Computed values

crystal & symmetry & case & method & remark & result \\
\hline
Sr$_{23}$PbHf$_{4}$O$_{32}$ & Cmmm & - & r²SCAN0 & - & volume per atom 17.2 Å^3/atom \\
Fe4Rh3 & R-3m & (10-11) surface & r²SCAN & - & surface energy per unit area 2.19 J/m2 \\
calcite-type indium borate & R-3c & - & HSE06 & - & n-type Fermi surface complexity factor N$_{v}$*K* from HSE06 1; HSE06 electron effective mass along the lightest direction 0.40 m0; maximum eigenvalue of the electron effective mass tensor at the HSE06 level 0.64 m0; assured electron complexity factor (HSE06) 1; assured electron DOS mass m$_{de}$ calculated with the HSE06 hybrid functional 0.46 m0; smallest HSE06 direct gap between the first and second conduction bands near the band edge (up to 5 eV) 3.44 eV \\
Ga$_{3}$VO$_{7}$ & R3m & (11-23) facet & r²SCAN & may be polar & surface energy per unit area 1.24 J/m2 \\
KCuSn$_{3}$ & I4mm & (001) facet & r²SCAN & - & surface energy per unit area 0.44 J/m2 \\
Mn2FePb3 & Cmmm & - & r²SCAN & - & shear modulus G 31 GPa; Young's modulus E 78 GPa \\
distorted infinite-layer CaFeO$_{2}$ & - & - & HSE06 & - & computed E$_{g}$ 2.81 eV \\
HgZn$_{4}$Se$_{5}$ & R3m & - & HSE06+D3 & - & volume per atom 23.3 Å^3/atom \\
Y$_{3}$Tl & Pm-3m & (221) facet & r²SCAN & - & surface energy per unit area 1.01 J/m2 \\
Y$_{15}$NiGe$_{16}$O$_{56}$ & Cm & - & r²SCAN & - & net spin moment 0.01 μB/atom \\
fluorite-type PtSn2 & Fm-3m & - & r²SCAN & - & net spin moment 0.00 μB/atom \\
V2IrC & P63/mmc & - & r²SCAN & - & volume per atom 11.4 Å^3/atom \\